Formula; System; Functional; Gain in potential energy (at 312.98 fs) [eV]
initially bare monoclinic HfO2(-111), then modified (O replaced by 2 Br: 3.1 per nm²); recoil ejection of HfBr2 from the surface, kick along the outward normal to the group HfBr2 as a whole with ligands that it shared with its neighbours, which has 4 Hf-O and 3 Br-Hf bonds to the surface and whose Hf lies 2.50 Å below the highest atom, 1.31 nm² cell at 0 K, one trajectory after a recoil of 30.62 eV; r2SCAN molecular dynamics; 18.48